First-principles data

At the r2SCAN level, SrPtP2 (space group P2/m) shows a lightness (L*) of 70, an a* of 6, a colour coordinate b* of 1 and a C* (CIELAB color) of 6. At the r2SCAN level, Ca4Ga3Ge (space group Pmm2) shows a lightness (L*) of 75, an a* of -3, a colour coordinate b* of 9 and a C* (CIELAB color) of 9. At the r2SCAN level, Sr2Pd4Ga3Si (space group P-4m2) shows a lightness (L*) of 87, an a* of -2, a colour coordinate b* of 12 and a C* (CIELAB color) of 12. According to r2SCAN, CaPdAu11 (space group C2/m) has a lightness (L*) of 80, an a* of 4, a colour coordinate b* of 7 and a C* (CIELAB color) of 8. According to r2SCAN, Ca2Pd3CuSn4 (space group P-4m2) has a lightness (L*) of 83, an a* of -2, a colour coordinate b* of 21 and a C* (CIELAB color) of 21. At the r2SCAN level, MgZr6Zn23 (space group Fm-3m) shows a lightness (L*) of 77, an a* of 3, a colour coordinate b* of 4 and a C* (CIELAB color) of 4. According to r2SCAN, Y6SnAs3S2 (space group C2/m) has a lightness (L*) of 61, an a* of 1, a colour coordinate b* of -5 and a C* (CIELAB color) of 5. At the r2SCAN level, MgHf2ZrRh4 (space group R-3m) shows a lightness (L*) of 66, an a* of 6, a colour coordinate b* of -5 and a C* (CIELAB color) of 8. According to r2SCAN, MgAg2Ga2 (space group C2/m) has a lightness (L*) of 90, an a* of -1, a colour coordinate b* of 2 and a C* (CIELAB color) of 2. At the r2SCAN level, YMgRh (space group Pnma) shows a lightness (L*) of 80, an a* of 0.00, a colour coordinate b* of 0.00 and a C* (CIELAB color) of 1. At the r2SCAN level, Ta5Ga2Sn (space group I4/mcm) shows a lightness (L*) of 74, an a* of 1, a colour coordinate b* of 1 and a C* (CIELAB color) of 2. According to r2SCAN, PdIn5 (space group Pmma) has a lightness (L*) of 92, an a* of 0.00, a colour coordinate b* of 0.00 and a C* (CIELAB color) of 0.00. At the r2SCAN level, Ca2Ag2Au (space group C2/m) shows a lightness (L*) of 83, an a* of -2, a colour coordinate b* of 1 and a C* (CIELAB color) of 3. According to r2SCAN, SrIr2Sn2 (space group I4/mmm) has a lightness (L*) of 71, an a* of 2, a colour coordinate b* of 3 and a C* (CIELAB color) of 3. At the r2SCAN level, La2Ni3AuAs4 (space group P-4m2) shows a lightness (L*) of 74, an a* of 1, a colour coordinate b* of 4 and a C* (CIELAB color) of 4. According to r2SCAN, KLi2Ga2Ge2 (space group R-3m) has a lightness (L*) of 72, an a* of 0.00, a colour coordinate b* of 0.00 and a C* (CIELAB color) of 0.00. At the r2SCAN level, Y4Ni3C5 (space group C2/m) shows a lightness (L*) of 71, an a* of 2, a colour coordinate b* of 4 and a C* (CIELAB color) of 5. According to r2SCAN, Y2Pd3AuSi4 (space group P-4m2) has a lightness (L*) of 74, an a* of 4, a colour coordinate b* of 8 and a C* (CIELAB color) of 9. According to r2SCAN, Sc3HfZr4 (space group Pmm2) has a lightness (L*) of 79, an a* of 0.00, a colour coordinate b* of 0.00 and a C* (CIELAB color) of 1. At the r2SCAN level, NiRu3Al4 (space group Pmmm) shows a lightness (L*) of 72, an a* of 2, a colour coordinate b* of -2 and a C* (CIELAB color) of 3. According to r2SCAN, Ta3NbC (space group C2/m) has a lightness (L*) of 79, an a* of 1, a colour coordinate b* of 2 and a C* (CIELAB color) of 2. According to r2SCAN, LaCo2Cu (space group R-3m) has a lightness (L*) of 81, an a* of -2, a colour coordinate b* of 4 and a C* (CIELAB color) of 5. According to r2SCAN, Zr4WZn3 (space group P4/mmm) has a lightness (L*) of 77, an a* of 1, a colour coordinate b* of 0.00 and a C* (CIELAB color) of 1. According to r2SCAN, MgAgGa4 (space group F-43m) has a lightness (L*) of 90, an a* of 7, a colour coordinate b* of -4 and a C* (CIELAB color) of 8.